Computed values

Calculations on germanium (100) surface, initially bare with p(2×2) buckled dimers, with 3.1 × 10¹⁴ I atoms/cm² adsorbed (lateral cell area of 1.28 nm²) with HSE06//r²SCAN+rVV10 (remark: r2SCAN+rVV10 missed its lab check on level shifts) yield a shift of the vacuum level from the unmodified surface (against the potential deep in the slab) of 0.60 eV.
With r²SCAN+rVV10, we obtain for an originally pristine β-phase Si₃N₄(10-10) surface that has adsorbed 1.5 HBr per square nanometer (lateral cell area of 1.32 nm²) (remark: a rebuilt layer, which a real surface needn't reach) a shift of the vacuum level from the unmodified surface (against the potential deep in the slab) of -0.45 eV.